First-principles data

MgHgSe2 (I-42d)
functional: r²SCAN
largest principal effective mass of holes: 1.04 m_e
energy separation between the highest and second-highest valence bands at the VBM k-point: 0.04 eV
minimum splitting between the top two valence bands near the VBM: 0.00 eV
energy separation between the VBM and the opposite-spin valence band edge: 0.00 eV